Calculated properties

YPd2Si2, (100) film, about 8 Å thick, with Pt for the outermost Pd / PBEsol / D(E) averaged from about 0.2 eV below to about 0.2 eV above E_F 0.497 states/eV per atom
V3Nb2HfN6 (space group P3m1, #156), neutral Hf on the Nb site (site 2 of 2), pure-element reservoirs, 48-atom supercell / r²SCAN+SOC / E_form -0.6 eV